magnesium hexafluorostannate (MgSnF6) (space group Fm-3m, no. 225) by DFT-LDA → Poisson's ratio (Hill average) 0.312, longitudinal speed of sound in a polycrystal 6.300 km/s, transverse speed of sound in a polycrystal 3.294 km/s, elastic Debye temperature 446.4 K
LaYGaSi (space group Amm2) by GGA-PBEsol → Poisson's ratio (Hill average) 0.239, longitudinal speed of sound in a polycrystal 4.828 km/s, transverse speed of sound in a polycrystal 2.828 km/s, elastic Debye temperature 323.5 K